First-principles data

When (cyclopentadienyl)tris(dimethylamido)hafnium adsorbed on a full inhibitor layer of butanal (bound by butanal → C4H7O* + ½ H2; 3.8 per nm²) on clean ruthenium (0001) surface (slab cell with a surface area of 1.57 nm²) is calculated with rev-vdW-DF2//r2SCAN+rVV10 (remark: not checked against measurements), the molecular E_ads, negative for exothermic adsorption is -0.59 eV.

When MoCl5 adsorbed on (101) face of α-cristobalite (SiO₂) bearing 4.9 single silanol groups per square nanometer (slab cell with a surface area of 1.63 nm²) is calculated with HSE06-D3(BJ)//r2SCAN+rVV10 (remark: not checked against measurements; includes a surface proton's move), the molecular E_ads, negative for exothermic adsorption is -1.16 eV.

We ran ωB97M-V//r2SCAN+rVV10 on (2,4-dimethylpentadienyl)(ethylcyclopentadienyl)ruthenium adsorbed on amorphous Si3N4 with 4.3 NH2 and 4.3 NH per nm² (1.16 nm² cell) (remark: not checked against measurements; one patch of a glass that a learned potential made; the slab has a lower form) and found that its molecular E_ads, negative for exothermic adsorption is -1.10 eV.

We ran HSE06-D3(BJ)//r2SCAN+rVV10 on MoCl5 adsorbed on a full inhibitor layer of benzotriazole (bound by benzotriazole + OH* → C6H4N3* + H2O; 3.6 per nm²), less one molecule per cell, on OH-terminated amorphous Al₂O₃ (7.2 OH nm⁻²) (slab cell with a surface area of 1.11 nm²) (remark: not checked against measurements; one patch of a glass that a learned potential made; the slab has a lower form) and found that its molecular E_ads, negative for exothermic adsorption is -1.54 eV.

We ran optB88-vdW//r2SCAN+rVV10 on (diisopropylamino)silane adsorbed on clean tungsten (110) surface (slab cell with a surface area of 1.13 nm²) (remark: not checked against measurements) and found that its molecular E_ads, negative for exothermic adsorption is -3.00 eV.

When (cyclopentadienyl)tris(dimethylamido)hafnium adsorbed on a full inhibitor layer of benzenethiol (bound by PhSH + OH* → C6H5S* + H2O; 4.2 per nm²), less one molecule per cell, on amorphous HfO2 with 6.7 OH per nm² (1.19 nm² cell) is calculated with ωB97M-V//r2SCAN+rVV10 (remark: not checked against measurements; one patch of a glass that a learned potential made), the molecular E_ads, negative for exothermic adsorption is -1.09 eV.